YPt4Al4 (#166) was studied in DFT (r2SCAN), where its magnetization M equals 0.00 μ_B/atom. MnCrO3(OH) (#6) was studied in DFT (r2SCAN), where its magnetization M equals 0.00 μ_B/atom. Within DFT (r2SCAN), KCuSe (#129) is found to have a magnetization M of 0.00 μ_B/atom. Within DFT (r2SCAN), BaPtSbF (#129) is found to have a magnetization M of 0.00 μ_B/atom. Within r2SCAN+U, KSbO3-type Bi3Cr3O11 (remark: the magnetic order is undecided) is found to have a magnetization M of 0.29 μ_B/atom. Ba3SnS5 (#140) was studied in HSEsol, where its magnetization M equals 0.00 μ_B/atom. SrAu2 (P6/mmm) was studied in DFT (r2SCAN), where its magnetization M equals 0.00 μ_B/atom. Within r2SCAN+rVV10, BaSrS4 (#125) is found to have a magnetization M of 0.00 μ_B/atom.